formula & case & functional & remark & quadrupole coupling C_Q of ¹⁷O [MHz] \\
\hline
a-InGaZnO₄ cooled at a rate of 3 × 10¹² K/s & O atom (bonded to 3 In and 1 Zn; 3.34 Å from the defect) at interstitial H (charge -1; as a hydroxyl; nearest metals Ga at 2.4 Å, Ga at 2.4 Å, In at 2.6 Å, In at 2.7 Å and In at 2.9 Å) & HSE06 on r2SCAN geometries & such values missed their lab check; a learned potential made the glass; metals trap two of the electrons, and in HSE06 such forms are almost never as stable as charge +1 & 3.12 \\